First-principles data

| compound | space group | system | theory | ionization potential (IP) [eV] |
|---|---|---|---|---|
| CoGeTe3 | No. 148 | (0001) facet, terminated by 3 Te over Ge, from the bulk band edges | r²SCAN+rVV10 | 4.91 |